Simulation summary

ordered Hf0.5Zr0.5Zn (P4/mmm) by DFT (PBEsol) -> K0 123 GPa
ScY2CdN (P4/mmm) by PET-OMAD-S (machine-learned potential) -> G_VRH 63.56 GPa, E_Hill 154.8 GPa, c11 167.0 GPa, c12 41.64 GPa, c13 56.17 GPa, c33 184.5 GPa
PdLaSiN (P4/nmm) by hybrid DFT (HSE06) -> E_f -1.24 eV atom⁻¹
Ga2Al2As3Sb (Amm2) by DD-PBE0 -> computed smallest direct gap 0.626 eV
Mg2ZnCdTi2O8 (Imm2) by DFT (r2SCAN) -> average volume per atom 11.2 Å³/atom
Al4N3P (Cm) by DFT (r2SCAN) -> E_f -1.11 eV atom⁻¹
Al3NPSb (P3m1) by DFT (PBEsol) -> E_f -0.27 eV atom⁻¹
RbCd5 (P6/mmm), on the lattice of RbAu5 by DFT (r2SCAN) -> mean NN distance 2.893 Å, mean radius of the first coordination shell around the cadmium site 2.839 Å